We ran PBEsol on neutral V(Sn) (site 3 of 3) in Sn4S3SeTe4 (space group Cm) (48-atom cell, chemical potentials of the pure elements) and found that its defect formation energy is 1.4 eV.

We ran PET-OMat-S (machine-learned potential) on neutral V(As) in Yb4Rh7As6 (space group Im-3m) (34-atom cell, chemical potentials of the pure elements) and found that its defect formation energy is 1.7 eV.

When neutral V(N) (next to 1 Ga, 1 Sc and 2 Y) in YSc2GaN4 (space group Pm) (32-atom cell, chemical potentials of the pure elements) is calculated with HSE06, the defect formation energy is 3.4 eV.

When neutral V(In) (next to 4 As) in In5As4Sb (space group Cm) (30-atom cell, chemical potentials of the pure elements) is calculated with SevenNet-l3i5 (machine-learned potential), the defect formation energy is 1.6 eV.

When neutral V(Ga) (site 3 of 5) in InGa5AlSb7 (space group Cm) (42-atom cell, chemical potentials of the pure elements) is calculated with PBEsol, the defect formation energy is 2.0 eV.

When neutral C(i) in Hf4GeC2S (space group P-6m2) (32-atom cell, chemical potentials of the pure elements) is calculated with HSE06 (remark: doubtful: it includes the strain energy of another functional's geometry), the defect formation energy is 1.0 eV.

When neutral Pd(Ni) in Pd13Ni2 (space group P-1) (supercell of 30 atoms, under nickel-rich conditions) is calculated with optPBE-vdW (remark: doubtful: it includes the strain energy of another functional's geometry), the defect formation energy is 0.0 eV.

We ran mBEEF on neutral V(Y) (site 1 of 2) in SrY2Te4 (space group P2/m) (28-atom cell, chemical potentials of the pure elements) (remark: doubtful: it includes the strain energy of another functional's geometry) and found that its defect formation energy is 6.4 eV.

We ran LDA on neutral Sb(Ga) in Ga2AlPSb2 (space group I-4m2) (30-atom cell, chemical potentials of the pure elements) (remark: doubtful: it includes the strain energy of another functional's geometry) and found that its defect formation energy is 1.3 eV.

When a neutral Li interstitial in NaAlP2S6 (space group Fdd2) (40-atom cell, from the pure elements) is calculated with r2SCAN, the defect formation energy is -0.3 eV.

When a neutral V vacancy (site 1 of 2) in HfV3C4 (space group R-3m) (32-atom cell, from the pure elements) is calculated with r2SCAN, the defect formation energy is 6.0 eV.

When neutral V(W) (next to 1 Mo, 3 Nb and 4 W) in Nb2W3Mo2 (space group R-3m) (28-atom cell, chemical potentials of the pure elements) is calculated with PET-MAD-S 1.6 (machine-learned potential), the defect formation energy is 3.5 eV.

We ran r2SCAN on a neutral La-on-Pd antisite (site 1 of 3) in La2PtPd5 (space group Pbam) (32-atom cell, from the pure elements) and found that its defect formation energy is 1.3 eV.

We ran r2SCAN on neutral V(Fe) (site 1 of 2) in LaFe (space group P6_3/mmc) (supercell of 32 atoms, under iron-rich conditions) (remark: doubtful: it includes the strain energy of another functional's geometry) and found that its defect formation energy is 0.3 eV.

When neutral H(i) in Pb3Zn2S5 (space group C2/m) (30-atom cell, chemical potentials of the pure elements) is calculated with HSE06 (remark: doubtful: it includes the strain energy of another functional's geometry), the defect formation energy is 1.0 eV.

We ran HSE06 on neutral V(Ge) (site 2 of 5) in Ba7Al4Ge9 (space group Fmm2) (40-atom cell, chemical potentials of the pure elements) (remark: doubtful: it includes the strain energy of another functional's geometry) and found that its defect formation energy is 1.6 eV.